crystal; symmetry; system; theory; average phonon linewidth-to-frequency ratio at 300 K from r2SCAN+U+vdW [%]; relative contribution of phonon coherences to the lattice thermal conductivity at 300 K (BTE, r2SCAN+U) [%]
V2O3F2; C2/m; temperature: 300; Boltzmann equation in r2SCAN+U+rVV10; 7.1; 11.53